Calculated properties

According to SCC-DFTB (tight binding), diamond (carbon) (sheared by +4.5% between the [110] and [001] axes) has an elastic strain energy of 22.70 meV per atom and a shear stress τ of 28.70 GPa.